{"compound": "ZrTiSiGe", "space_group": "Pm", "system": "neutral Si-on-Ge antisite (next to 2 Si, 5 Ti and 2 Zr), 32-atom cell, from the pure elements", "method": "DFT-PBEsol", "defect formation enthalpy ΔH_f [eV]": -0.33}
{"compound": "magnesite (magnesium carbonate)", "space_group": "R-3c", "system": "C_i⁰ center, vs. pure elements, 30 atoms/cell", "method": "DFT-r2SCAN", "remark": "doubtful: it includes the strain energy of another functional's geometry", "defect formation enthalpy ΔH_f [eV]": 5.76}